Simulation summary

When monoclinic Ga₃Al₂As₄P (Cm) is calculated with GFN1-xTB (tight binding), the volume is 22.8 Å³/atom. When a sheet of Bi6TeS5Se3 is calculated with PBEsol+D3(BJ) (remark: doubtful: the cell and its end members may not have kept one structure), the energy of mixing from Bi2Te2Se and Bi2S2Se as such sheets is -10.25 meV/atom. When monoclinic In₂Al₅GaAs₅N₃ (Pm) is calculated with r2SCAN, the formation energy is -0.51 eV/atom. When Sc2TaNbO8 (P2) is calculated with PBEsol, the mean distance from Sc to its 8 nearest neighbours is 2.381 Å. We ran r2SCAN on a neutral vacancy (V_In) in rhombohedral In (indium) (R3̄m) (27-atom cell, from the pure elements) and found that its formation energy is 0.03 eV. As measured, In (I4/mmm) has a vacancy formation energy of 0.46 eV (positron lifetime). We ran r2SCAN on a C atom occupying a N lattice site (C_N) (site 4 of 5) in orthorhombic Hf₂ZrTi₂N₅ (Imm2) (10% C) and found that its lattice constant a is 3.146 Å, its lattice constant b is 4.455 Å, its lattice constant c is 15.71 Å, its mean distance from the doped site to its 6 nearest neighbours is 2.173 Å and its change in volume per atom is 0.762 %. When a neutral Ti vacancy (V_Ti) (next to 8 Si and 4 Ta) in orthorhombic NbTaTi₂Si₄ (Pmmm) (32-atom cell) is calculated with r2SCAN, the density of states within about 0.4 eV of the Fermi level is 0.454 states/eV per atom. When As substituting for Te (next to 2 Bi and 1 Sb) in a sheet of BiSbSeTe2 (1 in 8) is calculated with HSE06 (remark: doubtful: the moment doesn't fit the electron count, so bands are partly filled on this k-mesh), the computed widest gap near the Fermi level is 0.941 eV, the computed gap between filled and empty levels is 0.000 eV, the net spin moment of the cell is 0.501 μB and the largest spin moment on one atom is 0.098 μB.